Computed values

Q: What does r2SCAN+rVV10 give for a rearranged form of amorphous Si3N4 with NH2 and NH, after adsorbing 6.9 HCl per nm² (1.16 nm² cell) (remark: a rebuilt layer, which a real surface needn't reach; one patch of a glass that a learned potential made)?
A: The highest occupied state of the slab's upper half relative to the vacuum level is -5.79 eV and the LUMO energy of the top half of the slab with respect to the vacuum level is -1.42 eV.

Task: estimate the r2SCAN+rVV10 result for restructured a-HfO2 with F after adsorption of 3.3 HF molecules per nm² (1.20 nm² supercell) (remark: a rebuilt layer, which a real surface needn't reach; one patch of a glass that a learned potential made).
Answer: highest occupied state of the slab's upper half relative to the vacuum level -7.94 eV and LUMO energy of the top half of the slab with respect to the vacuum level -2.84 eV